Simulation summary

clean copper (111) surface, reaction SiH3(NSi2H6) → SiH3* + NSi2H6* at a full inhibitor layer of aniline (bound by aniline → C6H6N* + ½ H2; 5.4 per nm²), 1.48 nm² surface unit cell by r2SCAN+rVV10 (remark: not checked against measurements; the top may be a constrained point on the way into the layer) => apparent barrier (transition state vs. separated reactants) 4.36 eV, ΔETS = ETS(with inhibitor) − ETS(without inhibitor), best site on each surface 4.86 eV